zirconium nitride [P63/mmc] ((0001) plane strained biaxially by +1.5%) was studied in GGA-PBEsol, where its DOS near E_F (about ±0.2 eV) equals 0.253 states/eV per atom, its elastic strain energy equals 9.373 meV/atom and its mean in-plane stress σ_∥ (positive = tensile) equals 8.631 GPa.